Computed values

Crystal  Symmetry  System  Theory  Remark  Result
Ti3AuC  Pm-3m  -  optB88-vdW  -  mean density of states in a window of roughly ±0.2 eV centred on EF 0.542 states/eV per atom; shear modulus (VRH average) 104.2 GPa; Young's modulus (Voigt–Reuss–Hill average) 260.9 GPa; elastic stiffness c11 362.6 GPa; elastic stiffness c12 81.17 GPa; elastic stiffness c44 85.11 GPa
orthorhombic Ta2NbSi6  C222  in the Ta2NbGe6 lattice  DFT-PBEsol  -  mean density of states in a window of roughly ±0.2 eV centred on EF 0.395 states/eV per atom
tetragonal PtNi3Al4  P4/mmm  -  vdW-DF-C09  -  mean density of states in a window of roughly ±0.2 eV centred on EF 0.404 states/eV per atom
NiSbTe4  P2/m  +1.6% biaxial strain in the (010) plane, other dimensions held  DFT (LDA)  -  mean density of states in a window of roughly ±0.2 eV centred on EF 0.594 states/eV per atom; strain energy Es 5.005 meV per atom; ⟨σ∥⟩ (tension positive) 1.831 GPa
Pt3Cd  Pm-3m  -  DFT-r2SCAN  -  mean density of states in a window of roughly ±0.2 eV centred on EF 0.930 states/eV per atom; Fermi velocity averaged over the Fermi surface 4.222 10⁵ m/s
orthorhombic Zr2SiGe  Pmmm  in the Ti2SiGe lattice  DFT-PBEsol  -  mean density of states in a window of roughly ±0.2 eV centred on EF 0.358 states/eV per atom; Fermi velocity averaged over the Fermi surface 6.261 10⁵ m/s
tetragonal Cu3Te2  P4mm  -  DFT-r2SCAN  -  mean density of states in a window of roughly ±0.2 eV centred on EF 0.398 states/eV per atom
trigonal AgCuAl  P3m1  strained +2.25% in shear between [1-100] and [11-20]  DFT-PBEsol  doubtful: the k-mesh, or the interpolation on it, may be too coarse  mean density of states in a window of roughly ±0.2 eV centred on EF 0.294 states/eV per atom